DFT results

Task: estimate the MACE-MPA-0 (machine-learned potential) result for GdRhGa in P-62m.
Answer: c$_{44}$ 47.96 GPa, Voigt-Reuss-Hill Poisson ratio ν$_{VRH}$ 0.342, speed of sound (longitudinal, polycrystalline) 3.794 km/s, polycrystalline shear wave velocity 1.858 km/s and Debye temperature (elastic) 230.4 K